Computed values

According to GGA-PBEsol, Hg2BeSe3 (#36) has a CBM effective mass of 0.04 m_0.
According to GGA-PBEsol, KCsBr2 (#166) has an average volume per atom of 41 Å³/atom.
At the GGA-PBEsol level, TaNi4Ga (F-43m) (remark: without LO-TO splitting) shows an ω_max(Γ) of 435 cm⁻¹.
According to HISS, Al2PtTa (#65) has a theoretical bandgap of 0.0 eV.